Simulation summary

Crystal  Symmetry  Functional  Remark  Energy of mixing ΔE_mix (reference states: PbO and SrO, both in space group P4/nmm) [meV atom⁻¹]
O2 Pb1 Sr1  P4mm, #99  B3LYP  doubtful: it includes the strain energy of another functional's geometry  15.64